DFT results

GGA-PBEsol gives an ultrathin sheet of TaSe₂ (uniaxial strain of -1% in the sheet plane, transverse to the shortest primitive vector) a density of states within about 0.2 eV of the Fermi energy of 0.793 states/eV per atom, a strain energy E_s of 0.922 meV per atom and an in-plane uniaxial stress (+ tensile, − compressive) of -0.879 N/m.
Tersoff (force field) gives Ge₅Si [Imm2, no. 44] (-1% [100] uniaxial strain) a lowest optical phonon frequency at Γ (imaginary shown as negative) of 134.9 1/cm.
DFT-LDA predicts that KGeI₃ [R3m, no. 160] has an average volume per atom of 37.7 Å³/atom.
PET-MAD-S 1.6 (machine-learned potential) gives Co₇Hf₄Ge₆ [Im-3m, no. 229] (-4.5% biaxial strain parallel to (001)) an average volume per atom of 13.1 Å³/atom.
r²SCAN predicts that beta-Sn₃N₄ (-2% biaxial strain parallel to (0001)) has an average volume per atom of 16.2 Å³/atom.
WC gives VFe2Si [Fm-3m] a density of states within about 0.2 eV of the Fermi energy of 0.936 states/eV per atom, a ⟨v_F⟩ of 1.620 10⁵ m/s, a degree of spin polarisation around E_F of 81.17 % and a largest local spin magnetic moment μ_spin of 0.454 μB.
GGA-PBEsol predicts that ScGa3C3 [P-6m2] (remark: without LO-TO splitting) has a highest-frequency Γ mode without LO–TO splitting of 603 1/cm.
When InS (β, orthorhombic, Pnnm) is measured, the band gap is 2.07 eV (indirect). DFT-LDA predicts that InS [P-6m2, no. 187] has a computed E_gap of 0.51 eV.
r²SCAN gives WHfN₂ [P-6m2, no. 187] (under 8 GPa) a density of states within about 0.2 eV of the Fermi energy of 0.214 states/eV per atom and a ⟨v_F⟩ of 2.893 10⁵ m/s.
GGA-PBE gives PdCoSi₂ [P2₁, no. 4] (+3% biaxial strain parallel to (100)) an average volume per atom of 12.9 Å³/atom.
PBE0 predicts that Pt₂Hf₂S₇Se [Cm, no. 8] has a computed E_gap of 2.05 eV.
GGA-PBE gives Ce2Pt2CdPb [Cm] (+1.5% biaxial strain in the (001) plane) an average volume per atom of 25.2 Å³/atom.